First-principles data

According to HSE06 + SOC, BaAg2SiSe4 [I222] has a thermopower of the undoped material at 600 K assuming DOS-proportional scattering of -531 μV K⁻¹ and a thermopower of the undoped material at 900 K assuming DOS-proportional scattering of -301 μV K⁻¹.
According to HSE06 + SOC, Ru4Al3B2 [P4/mmm] has a thermopower of the undoped material at 300 K assuming DOS-proportional scattering of 9 μV K⁻¹, a thermopower of the undoped material at 600 K assuming DOS-proportional scattering of 3 μV K⁻¹ and a thermopower of the undoped material at 900 K assuming DOS-proportional scattering of -6 μV K⁻¹.